First-principles data

## FeSi-type AlPt, (210) face
DFT-LDA results
work function: 4.72 eV

## Bi4Pb5 (space group C2/m), (31-1) face
r2SCAN+rVV10 results
work function: 3.87 eV

## Cu2AgAsSe4 (space group I-42m), (102) face
r2SCAN+rVV10 results
work function: 5.54 eV

## GeSbTe2Se (space group Cmc2_1), (150) face
r2SCAN+rVV10 results
work function: 4.98 eV

## Cu3Ni (space group Pm-3m), (211) face, ISPIN = 1
r²SCAN results
work function: 4.66 eV

## SrMg4Ag (space group Cmcm), (011) surface
r²SCAN results
work function: 3.05 eV

## HfSc2Se4 (space group Cmmm), (110) face
GGA-PBEsol results
work function: 2.37 eV

## Cr2Nb2C3 (space group R-3m), (10-17) face
r2SCAN+rVV10 results
work function: 4.02 eV

## CaCu5-type Cu5Y, (11-21) face
r²SCAN results
work function: 3.93 eV

## Nb3C2 (space group Fddd), (010) face
r²SCAN results
work function: 3.82 eV

## Sc2ZrN3 (space group P-3m1), (10-12) surface
r²SCAN results
work function: 2.14 eV

## Mo4Nb3Ti2 (space group I4/mmm), (105) face
r²SCAN results
work function: 4.08 eV

## PdNi2Hf2 (space group I4/mmm), (112) face, ISPIN = 1
r²SCAN results
work function: 3.81 eV

## Rh14Ba5B10 (space group Fmmm), (113) face
r²SCAN results
work function: 2.73 eV

## Zr5N2 (space group C2/c), (510) face
r2SCAN+rVV10 results
work function: 3.95 eV

## HfSc5N4 (space group C2/m), (001) face
GGA-PBEsol results
work function: 3.51 eV